* La$_6$N$_2$O$_2$SeS$_3$ in Cm, No. 8: GGA-PBEsol static dielectric constant κ 18.4
* ordered Sc$_{0.4}$In$_{0.2}$Al$_{0.4}$N in C2/m, No. 12, (001) biaxial strain, ε$_∥$ = +2%, ε$_⊥$ = 0: GGA-PBEsol static dielectric constant κ 80.9
* wurtz-stannite Cu$_2$CdSiS$_4$, 2.5 GPa: GGA-PBEsol (remark: doubtful) static dielectric constant κ 9.9
* KBiSTe in R3m, No. 160: GGA-PBEsol static dielectric constant κ 31.6
* Ca$_6$ZrSe$_8$ in Fm$\bar{3}$m, No. 225, 1 GPa: r²SCAN static dielectric constant κ 12.1
* ordered Cd$_{0.5}$Zn$_{0.5}$Sn$_{0.5}$Ge$_{0.5}$O$_2$ in Pm, No. 6: GGA-PBEsol (remark: doubtful) static dielectric constant κ 22.4
* CsSiS3 in P-1, -1.5% uniaxial strain along [100]: GGA-PBEsol static dielectric constant κ 8.3
* pyrochlore cadmium pyroantimonate: GGA-PBEsol (remark: doubtful: two programs disagree under PBEsol) static dielectric constant κ 14.9